Simulation summary

DD-RSH-CAM run on rhombohedral Sb2Te3 (R-3m), Mg on Sb's site finished: d_NN(Mg–Te) at q = -1 = 2.93 angstrom, off-centre displacement of the Mg atom at charge -1 = 0.09 angstrom
DD-RSH-CAM run on alpha-As2Te3 (C2/m, No. 12), magnesium on the arsenic site, on the 4i site with 6 Te neighbours at a mean 2.88 Å finished: d_NN(Mg–Te) at q = -1 = 2.84 angstrom, off-centre displacement of the Mg atom at charge -1 = 0.11 angstrom
hybrid DFT (HSE06) run on t-Te, magnesium interstitial defect finished: d_NN(Mg–Te) at q = +2 = 2.83 angstrom, d_NN(Mg–Te) at q = 0 = 2.74 angstrom